Simulation summary

With HSE06 on r2SCAN geometries, we obtain for a Zn atom (bonded to 4 O; 3.75 Å from the defect) at interstitial H (charge -1; as H on metal; nearest metals Zn at 1.7 Å, Ga at 1.7 Å, Zn at 2.8 Å, Zn at 2.9 Å and Ga at 3.1 Å) in amorphous phase of In-Ga-Zn-O with 5:1:3 cation stoichiometry (remark: such values missed their lab check; a learned potential made the glass; usually not the lowest form at this charge; includes a lasting rearrangement of the glass) a ⁶⁷Zn quadrupolar coupling constant C_Q of 24.9 MHz.
Calculations on Al (monocrystalline, zero surface specularity, mean over crystallographic orientations) with PBEsol + a Boltzmann size-effect model yield an electrical resistivity as a 5 nm thin film at 295 K of 6.77 uOhm cm, an electrical resistivity as a 10 nm thin film at 295 K of 4.71 uOhm cm, an electrical resistivity as a 20 nm thin film at 295 K of 3.55 uOhm cm and an electrical resistivity as a 50 nm thin film at 295 K of 2.80 uOhm cm.
Calculations on the reaction Ru(tmm)(CO)3 → C7H5O3Ru* + H* (by C-H scission; Ru(tmm)(CO)3 = tricarbonyl(trimethylenemethane)ruthenium) at a full inhibitor layer of 1-hexyne (bound by BuCCH → C6H9* + ½ H2; 6.3 per nm²), less one molecule per cell, on clean Ru(0001) (in-plane cell area 1.57 nm², pressure of the gas 10 Pa) with transition-state theory on rev-vdW-DF2//r2SCAN+rVV10 (remark: not checked against measurements; with estimated vibrations) yield an activation energy of the reaction from the adsorbed state, from the local Arrhenius slope at 250 °C of 2.72 eV, a log10(k/s⁻¹) from the adsorbed state at 250 °C of -13.8, a log k_b (base 10, backward reaction, s⁻¹) at 250 °C of 10.6 and a log10 γ (γ = reaction probability per collision) at 250 °C of -28.9.
Calculations on a Janus S–Mo–Te monolayer (H-MoSTe) placed S face down on single-layer MoSe2 with the AbA CbC stacking pattern (site order bottom to top, uppercase = anion, coherently strained layers) with rev-vdW-DF2 (remark: not checked against measurements) yield a theoretical E_gap of 0.39 eV.
With DD-PBE0, we obtain for an interstitial H2O (molecular or as 2 OH) in a-In-Ga-Zn-O with In:Ga:Zn = 2:3:1 (at a site beside a void where it rests at charge 0 as a whole molecule, with O bonded to In at 2.26 Å) (remark: a learned potential made the glass; not checked against measurements, and a related check on crystals missed; one site in one model) an energy of two hydroxyls relative to the intact molecule of 0.08 eV.
With PBEsol on r2SCAN geometries, we obtain for Mn diffusion by exchange with a vacancy in Ta2N (space group P-31m) (occupying the Ta lattice site, associated with a missing Ta atom) (remark: not checked against measurements; activation energies built on it missed their lab check) an E_m in the (001) plane of 3.06 eV, an upper bound on the migration barrier for three-dimensional diffusion of 3.57 eV and a highest saddle-point energy for solute jumps, relative to the most stable solute–vacancy pair of 2.18 eV.
With ωB97M-V//ωB97X-D3(BJ), we obtain for the gas-phase dissociation Ru(CO)4(NMe3)⁺ → Ru(CO)4 + NMe3⁺ (remark: not checked against measurements) a ΔE of dissociation at 0 K of 2.24 eV.
Calculations on the gas-phase dissociation In(C5Me5)⁺ → In + C5Me5⁺ with ωB97M-V//ωB97X-D3(BJ) (remark: not checked against measurements) yield a ΔE of dissociation at 0 K of 2.79 eV.
Calculations on hexafluorobutadiene adsorbed on bare Ir(111) (intact molecule, surface coverage 0.98 nm^-2) with vdW-DF2 yield a closest bonding distance of adsorbate C to surface Ir of 2.12 angstrom.
Calculations on an In atom (bonded to 5 O; 3.21 Å from the defect) at interstitial H (charge -1; as H on metal; nearest metals In at 1.9 Å, Zn at 1.9 Å, Zn at 2.5 Å, In at 3.2 Å and In at 3.3 Å) in amorphous InGaZnO4 quenched at 3 K/ps with DFT-r2SCAN (remark: not checked against measurements; a learned potential made the glass; usually not the lowest form at this charge; includes a lasting rearrangement of the glass; without the cell's charged background, about 0.2 eV higher per unit of positive charge; with the core hole its sign may differ) yield an initial-state In 1s core-level binding energy shift relative to the In average in the defect-free film of 0.06 eV and an initial-state In 1s core-level binding energy shift relative to the same atom in the defect-free structure of 0.03 eV.
With PW6B95-D3(BJ)//ωB97X-D3(BJ), we obtain for the gas-phase oxidative-addition pathway from W(CO)5 + CH4 to WH(CH3)(CO)5 (remark: the same calculation in ωB97M-V missed its lab check on transition metals' reaction enthalpies) a ΔH_rxn at 298 K of 59.2 kJ mol⁻¹.
With DD-PBE0 on HSE06 geometries, we obtain for a missing Ga atom in GaAs (q = 0, S = 3/2, approximately C_3v symmetry) a total spin population on the As atoms of 2.55 electrons and a total spin population on the Ga atoms of 0.45 electrons.